When hcp Co (+2% uniaxial strain along [1-100]) is calculated with PBEsol+SOC, the net magnetization is 1.58 Bohr magnetons per atom. Experimentally, unstrained Co (P63/mmc) has a saturation moment per atom of 1.7 μB (0 K). We ran r2SCANh on Fr2MoAgCl6 (space group Fm-3m) (on the lattice of Fr2MoAgBr6) and found that its net magnetization is 0.30 Bohr magnetons per atom. We ran PBEsol+SOC on NaRuO3 (space group R-3c) and found that its net magnetization is 0.00 Bohr magnetons per atom. We ran DFT-LDA on L10 MnPd (+1% biaxial strain in the (001) plane, other dimensions held) and found that its net magnetization is 0.00 Bohr magnetons per atom. We ran HISS on manganese zinc tin oxide (MnZnSn$_{2}$O$_{6}$) (space group R3) and found that its net magnetization is 0.50 Bohr magnetons per atom. When CdI2-type VTe$_{2}$ (-1.5% biaxial strain in the (0001) plane) is calculated with r2SCAN+rVV10, the net magnetization is 0.43 Bohr magnetons per atom. We ran GGA-PBEsol on cubic CaFeO$_{3}$ (on the lattice of SrFeO3) and found that its net magnetization is 0.69 Bohr magnetons per atom. We ran r2SCAN+rVV10 on B2 NiMn (+1.5% uniaxial strain along [111]) and found that its net magnetization is 2.41 Bohr magnetons per atom. We ran OFR2 on intermetallic MnCoPtAu (space group Pmmm) (remark: not the ground state; doubtful: the run may have ended in a false, metastable or unconverged electronic or spin state) and found that its net magnetization is 0.45 Bohr magnetons per atom. We ran GGA-PBEsol on barium gadolinium tantalum oxide (Ba$_{2}$GdTaO$_{6}$) (space group Fm-3m) (on the lattice of Ba2ScTaO6) and found that its net magnetization is 0.70 Bohr magnetons per atom. We ran vdW-DF-C09 on intermetallic CoCu$_{5}$ (space group P4/mmm) (on the lattice of CoPt5) and found that its net magnetization is 0.30 Bohr magnetons per atom. When intermetallic RuCoAl (space group Cmcm) (-1.6% biaxial strain in the (001) plane) is calculated with HSE12, the net magnetization is 0.93 Bohr magnetons per atom. When NiTaF6 (space group Fm-3m) is calculated with r²SCAN, the net magnetization is 0.26 Bohr magnetons per atom. We ran r2SCAN+SOC on L12 Fe$_{3}$Pt (-2.4% biaxial strain in the (110) plane) and found that its net magnetization is 2.32 Bohr magnetons per atom. Experimentally, unstrained Fe3Pt (Cu3Au type, Pm-3m) has a saturation moment per atom of 2.24 μB (0 K, ordered state). We ran HSE on nickel zirconium oxide (NiZrO$_{3}$) (space group R-3) (+0.5% biaxial strain in the (10-10) plane) and found that its net magnetization is 0.40 Bohr magnetons per atom. We ran r²SCAN on intermetallic Ti$_{2}$CoIn (space group F-43m) (remark: doubtful) and found that its net magnetization is 0.50 Bohr magnetons per atom.